DFT results

clean W(110), reaction Hf(NMe2)4 → C8H23HfN4* + H* (by C-H scission; Hf(NMe2)4 = tetrakis(dimethylamido)hafnium) at a full inhibitor layer of phenol (bound by phenol → C6H5O* + ½ H2; 2.7 per nm²), less one molecule per cell,, slab cell with a surface area of 1.48 nm² | r2SCAN+rVV10 (remark: an unconfirmed saddle) | reacting C···H separation at the transition state 1.78 Å | reacting H···W separation at the transition state 1.92 Å | reacting C···W separation at the transition state 3.13 Å
clean Ru(0001), reaction Hf(NMe2)4 → C8H23HfN4* + H* (by C-H scission; Hf(NMe2)4 = tetrakis(dimethylamido)hafnium) at a full inhibitor layer of diethyl disulfide (bound by Et2S2 → 2 C2H5S*; 2.5 per nm²), slab cell with a surface area of 1.57 nm² | r2SCAN+rVV10 (remark: the inhibitors move aside, over an unknown barrier) | reacting C···H separation at the transition state 1.82 Å | reacting H···Ru separation at the transition state 1.73 Å | reacting C···Ru separation at the transition state 2.66 Å